Calculated properties

Within r²SCAN, the (11-20) surface of GaAlAs2 [P-3m1] (11.2 Å film) is found to have a ⟨dNN⟩ of 2.586 Å, a slab thickness between the outermost nuclei of 11.76 Å and a shortest nearest-neighbor distance of 2.578 Å.